1. YMgPdZn (space group F-43m): r2SCAN volume 19 A^3/atom
2. C$_{3}$H$_{4}$LiN$_{7}$O (space group P-1): GW (G0W0@r2SCAN) calculated min. direct gap 7.47 eV, QP renormalization factor Z$_{VBM}$ 0.81, QP renormalization factor Z$_{CBM}$ 0.82
3. Gd(SH)S (space group P2$_{1}$/m): r2SCAN valence-band hole effective mass at an angle of 3° to a 0.36 mₑ, effective mass of holes in the b direction 1.1 mₑ, hole effective mass m$_{h}$* at 3° from the (001) normal 2.3 mₑ
4. cubic LuCu$_{5}$: r2SCAN ħω_p (intraband, unscreened) 4.11 eV, lowest volume plasmon energy E$_{p}$ 9.73 eV, plasmonic quality factor −ε$_{1}$/ε$_{2}$ at 633 nm 0.21, solar absorptance of an opaque sample 34 %, daylight transmittance of a 10 nm film 25 %, absorptive part ε$_{2}$ of the interband dielectric function averaged from 800 to 2500 nm 41
5. YMg$_{3}$Ag$_{2}$ (space group C2/m): r2SCAN Re(ε) at 633 nm -12, absorptive part ε$_{2}$ of the complex permittivity for 633 nm light 16
6. LaMgAg$_{2}$ (space group R-3m): r2SCAN La 5d projected DOS at the Fermi level (states/eV per La atom) 1.87, La 4f projected DOS at the Fermi level (states/eV per La atom) 0.13, Ag 4d projected DOS at the Fermi level (states/eV per Ag atom) 0.060
7. Ba$_{2}$Rh$_{3}$PdBi$_{4}$ (space group P-4m2): r2SCAN+rVV10 formation energy per atom -0.6 eV per atom
8. Cs2RbScF6 (space group I4/m): r2SCAN conduction-band effective mass parallel to the ab plane 0.47 mₑ, electron effective mass along the c axis 0.52 mₑ